Calculated properties

* tetragonal HfO2, (001)-oriented surface: r²SCAN surface formation energy 1.42 J/m²
* In3AsSe6 (space group No. 2), (001)-oriented surface: r2SCAN+rVV10 surface formation energy 0.17 J/m²
* ordered GdIn0.125Al0.875O3 (space group No. 2), (20-3)-oriented surface: r²SCAN surface formation energy 1.50 J/m²
* Rh2Zn3Sn2 (space group No. 194), (10-11)-oriented surface: r²SCAN surface formation energy 1.04 J/m²
* Gd3BiO3 (space group No. 12), (31-2)-oriented surface: r²SCAN surface formation energy 0.73 J/m²
* Fe5Ni3 (space group No. 123), (001)-oriented surface: r²SCAN surface formation energy 2.46 J/m²
* HfCuSi (space group Pnma), (101) surface: r²SCAN surface formation energy 2.10 J/m²
* Ba3Sc4O9 (space group No. 166), (01-15)-oriented surface: r²SCAN surface formation energy 1.11 J/m²
* CuBe2GaS4 (space group I-4), (102) surface: r²SCAN surface formation energy 0.63 J/m²
* SrHg12Cd11O24 (space group No. 12), (33-2)-oriented surface: r²SCAN surface formation energy 0.41 J/m²
* Mg4NiPb (space group No. 125), (110)-oriented surface, NM calculation: r²SCAN surface formation energy 0.68 J/m²
* RbCa2Ta3O10 (space group No. 123), (001)-oriented surface: r²SCAN (remark: may be polar) surface formation energy 1.32 J/m²
* MgSnO3 (space group R3c), (11-23) surface: r²SCAN (remark: may be polar) surface formation energy 2.01 J/m²
* Ti2WB2 (space group No. 127), (111)-oriented surface: r²SCAN surface formation energy 3.27 J/m²
* Hf6Zr3N (space group No. 36), (061)-oriented surface: r2SCAN+rVV10 surface formation energy 2.20 J/m²
* ScTi (space group No. 187), (10-11)-oriented surface: r2SCAN+rVV10 surface formation energy 1.73 J/m²